First-principles data

| Compound | System | Theory | Remark | Combined formation (lowest) and long-range migration energy, E$_f$ + E$_b$, in the +1 charge state [eV] |
|---|---|---|---|---|
| H_i defect in amorphous In-Mg oxide, cation ratio In:Mg = 5:1 | 145-atom cell, configuration 1, Fermi energy at the conduction band edge, ½H$_2$ reference | HSE | a learned potential made the glass; the activation energy is too high, to judge by measurements on In-Ga-Zn oxides | -0.11 |
| hydrogen interstitial (H_i) in a-InGaZnO$_4$ quenched at a rate of 3 K/ps | 168-atom cell, configuration 6, Fermi energy at the conduction band edge, ½H$_2$ reference | HSE06 (relaxed in HSE06) | a learned potential made the glass; the activation energy is too high, to judge by measurements | 0.09 |
| H_i defect in amorphous Sn-Zn oxide, cation ratio Sn:Zn = 1:1 | 155-atom cell, configuration 6, Fermi energy at the conduction band edge, ½H$_2$ reference | HSE06 (relaxed in HSE06) | a learned potential made the glass; the activation energy is too high, to judge by measurements on In-Ga-Zn oxides | 0.06 |